First-principles data

Measurements on unstrained WSi2 (C11b, I4/mmm) find a refractive index of 1.159 (single crystal, at 193.7 nm, in the basal plane, reflectivity and ellipsometry). beta-tungsten disilicide (+2% [0001] uniaxial strain) was studied in M06-2X, where its onset of strong absorption (10 per μm) equals 3.513 eV, its reflectance at 589 nm equals 37.58 %, its refractive index at 589 nm equals 4.168, its extinction coefficient at 589 nm equals 0.000, its refractive index at 193 nm equals 4.242 and its extinction coefficient at 193 nm equals 2.454.

silver antimony telluride (AgSbTe2) in #65 (in the AuSbTe2 lattice) was studied in LDA, where its density of states within about 0.2 eV of the Fermi level equals 0.419 states/eV per atom.

hexagonal Ti3Sn (+2% equibiaxial strain in (0001), other strain components zero) was studied in r2SCAN (remark: doubtful: the average over energy may be far from the value at the Fermi level itself, and can even change the other way), where its density of states within about 0.2 eV of the Fermi level equals 1.077 states/eV per atom.

Within r2SCAN, IrCoZn6 in #25 is found to have a density of states within about 0.2 eV of the Fermi level of 0.431 states/eV per atom, a shear modulus (Hill average) of 50.90 GPa, a Young's modulus (Hill average) of 137.0 GPa, a Poisson's ratio (Hill average) of 0.346, a longitudinal speed of sound in a polycrystal of 4.603 km/s and a transverse speed of sound in a polycrystal of 2.234 km/s.

ReNi5Al in #123 was studied in r2SCAN, where its density of states within about 0.4 eV of the Fermi level equals 0.865 states/eV per atom, its shear modulus (Hill average) equals 61.03 GPa, its Young's modulus (Hill average) equals 164.3 GPa, its highest zone-centre vibration of the computed cell equals 381.2 cm⁻¹, its Poisson's ratio (Hill average) equals 0.346 and its longitudinal speed of sound in a polycrystal equals 5.159 km/s.

Sc5SiTe4 in #87 was studied in PET-OMAD-S (machine-learned potential), where its elastic constant C44 equals 23.59 GPa, its Poisson's ratio (Hill average) equals 0.259, its longitudinal speed of sound in a polycrystal equals 4.737 km/s, its transverse speed of sound in a polycrystal equals 2.700 km/s and its elastic Debye temperature equals 312.1 K.

Within PBEsol, Fe4IrAl5 in #123 (ε_biax = +1.6% in the (001) plane) (remark: doubtful) is found to have a shortest distance from Al to its first shell of neighbours of 2.484 Å.

RbLi2CrO4 in #121 (ferromagnetic (001) planes stacked antiferromagnetically) was studied in HSE06, where its largest spin moment on one atom equals 0.975 μB.

RhPtAgAl in #216 (pressure: 15 GPa) was studied in r2SCAN, where its lattice constant a equals 6.088 Å, its density equals 12.74 g/cm³, its mean distance to the nearest neighbour equals 2.636 Å, its shortest distance from Pt to its first shell of neighbours equals 2.636 Å, its longest distance from Pt to its first shell of neighbours equals 2.636 Å and its change in volume equals -6.564 %.

Within LDA, Ca5PdAg4 in P4/mmm (+1% uniaxial strain along [100]) is found to have a calculated band gap of 0.00 eV.

cesium arsenate (Cs3AsO4) in #44 was studied in BEEF-vdW (remark: doubtful), where its hole mass (harmonic mean over directions) equals 5.791 m_e.

NbCo3NiAg in R3m was studied in PBEsol, where its magnetic moment equals 0.38 μB/atom.